Calculated properties

1. the reaction Rh(MeCp)(chd)* → Rh(cyclo[CH2CHCHCHCHCH])(MeCp)* + H* on Rh(211) precovered with 1.7 (MeCp) per nm², 1.78 nm² cell, chd: 1,3-cyclohexadiene: harmonic transition-state theory on optB88-vdW//rev-vdW-DF2 (remark: the same calculation in rev-vdW-DF2 missed its lab check on clean surfaces' barriers; an adsorbed state may be short-lived; the layer has a lower arrangement that the search missed; the barrier may be too high, as the path starts above the reactants' lowest state; the saddle has no imaginary mode on a rigid slab; DFT didn't follow the whole path; may be too fast, as any rise to the separated fragments isn't counted) 200 °C forward rate constant, log10(k/s⁻¹) -0.7, 300 °C forward rate constant, log10(k/s⁻¹) 1.5, 400 °C forward rate constant, log10(k/s⁻¹) 3.0
2. non-crystalline In-Ga oxide of metal composition In:Ga = 2:1, In atom (with a share of the trapped electrons; neighbours O at 2.18, 2.18, 2.18 and 2.21 Å; nearest metal In at 2.82 Å; 1.88 Å from the defect) at an O vacancy with one H 2.6 Å away (charge -1; as H on metal; the missing O was bonded to 2 In and 1 Ga; the metals nearest to the vacant site are In at 1.4 Å, In at 1.9 Å, Ga at 2.2 Å, In at 3.4 Å and In at 3.4 Å): r²SCAN (remark: such values missed their lab check, which had only other elements; a learned potential made the glass; metals trap two of the electrons, and in HSE06 such forms are almost never as stable as charge +1) ¹¹⁵In quadrupole coupling C_Q (eQV_zz/h) 281 MHz, EFG asymmetry parameter η 0.73